Simulation summary

Task: estimate the r2SCAN meta-GGA result for an O atom (neighbours Ga at 1.89 Å (which has 4 O), In at 2.09 Å (6 O), Zn at 2.18 Å (3 O), In at 2.18 Å (6 O); 2.99 Å from the defect) at interstitial H (charge -1; as H on metal; nearest metals Zn at 1.5 Å, Ga at 2.5 Å, Ga at 2.7 Å, In at 2.9 Å and Ga at 3.0 Å) in a-InGaZnO$_4$ obtained at a quenching rate of 3 K ps⁻¹ (remark: such values missed their lab check; a learned potential made the glass; usually not the lowest form at this charge; includes a lasting rearrangement of the glass).
Answer: electric quadrupole coupling constant C_Q of the O-17 nucleus 3.68 MHz and η$_Q$ 0.51